According to B3LYP-D4/C-PCM with 12 explicit outer waters, [WO2(C3H4O3)(OH)(H2O)]− in water (octahedral, singlet, ligand bound by 1 alcohol O and 1 carboxyl O; ligand, in any protonation state: L-lactate) has a mean W–O bond length (alcohol O of the ligand) of 1.986 angstrom, an average W–O(carboxyl) bond length of 2.177 angstrom, an average W–O distance to the oxo ligands of 1.753 angstrom, a mean W–O(hydroxo) distance of 1.916 angstrom, a ⟨r(W–OH2)⟩ of 2.298 angstrom and a number of H-bonds donated to outer-shell waters of 3.